Simulation summary

1. zircon-type O4SiZr, wavelength: 589: HSE06 with independent particles optical absorption coefficient at 589 nm (HSE06 bands) 0 per μm, ε∞ (HSE06-IPA) 3.48, Abbe number from the HSE06 band structure 52.2; vs expt.: electronic permittivity = 3.84 (zircon, at optical frequencies, approximate)
2. Ag2PdPt3S8 (P2/m), wavelength: 589: HSE06 with independent particles optical absorption coefficient at 589 nm (HSE06 bands) 29.18 per μm, ε∞ (HSE06-IPA) 12.77
3. BaSrNiWO6 (F-43m), wavelength: 589: HSE06 with independent particles optical absorption coefficient at 589 nm (HSE06 bands) 0 per μm, ε∞ (HSE06-IPA) 4.43, Abbe number from the HSE06 band structure 26.7